Compound & Symmetry & System & Functional & Formation enthalpy [eV per atom] & experimental value \\
\hline
Rb$_2$NaScBr$_6$ & Fm$\bar{3}$m & - & r2SCAN+rVV10 & -1.97 & - \\
CrTi$_2$F$_9$ & P$\bar{3}$m1 & - & r²SCAN & -3.45 & - \\
BaCu$_2$Te$_2$ & Pnma & - & HSEsol & -0.96 & - \\
Ni$_5$Pt$_7$ & C2/m & - & r²SCAN & -0.08 & - \\
LiNO3 & R-3c & - & r²SCAN & -1.03 & formation enthalpy = -482.33 kJ/mol, or -0.9998 eV/atom (298 K) \\
Zr36B18PN18 & Pm & no spin & r²SCAN & -1.34 & - \\
RbSnTe$_2$ & I4/mcm & - & r2SCAN+rVV10 & -0.67 & - \\
In2Ti2O7 & C2/m & - & r2SCAN+rVV10 & -2.67 & - \\